Computed values

Ca<sub>2</sub>PBr (P-6m2, #187) by DFT (PBEsol) (remark: doubtful) => m<sub>e</sub>* 0.29 m_e
MgZnF<sub>4</sub> (Cmmm, #65) by DFT (LDA) => m<sub>e</sub>* 0.49 m_e
BaSrHf2O6 (Pmm2, orthorhombic) by DFT (PBEsol) => m<sub>e</sub>* 0.46 m_e
HfTi<sub>3</sub>O<sub>8</sub> (Pm, #6), (001) biaxial strain, ε<sub>∥</sub> = +2%, ε<sub>⊥</sub> = 0 by DFT (PBEsol) => m<sub>e</sub>* 1.15 m_e
Pb<sub>2</sub>InSbO<sub>6</sub> (P4/mmm, #123) by PBEsol+U => m<sub>e</sub>* 0.31 m_e
WMoO<sub>4</sub>, atomically thin sheet by GLLB-SC => m<sub>e</sub>* 0.46 m_e
MgZn<sub>4</sub>O<sub>5</sub> (R3m, #160) by DFT (r2SCAN) => m<sub>e</sub>* 0.23 m_e
Ge<sub>3</sub>Si<sub>3</sub>N<sub>8</sub> (Cc, #9), (001) biaxial strain, ε<sub>∥</sub> = +1.5%, ε<sub>⊥</sub> = 0 by DFT (r2SCAN) => m<sub>e</sub>* 0.35 m_e
anhydrite (CaSO<sub>4</sub>), +1.6% axial strain along [100] at fixed cross-section by DFT (PBEsol) => m<sub>e</sub>* 0.52 m_e
PbSiS4 (#115) by DFT (LDA) => m<sub>e</sub>* 0.15 m_e
La<sub>2</sub>BiAlO<sub>6</sub> (C2/m, #12) by DFT (PBE) => m<sub>e</sub>* 1.19 m_e
spinel CdIn<sub>2</sub>O<sub>4</sub> (Fd-3m, #227), +0.8% biaxial strain parallel to (001) by DFT (PBE) => m<sub>e</sub>* 0.15 m_e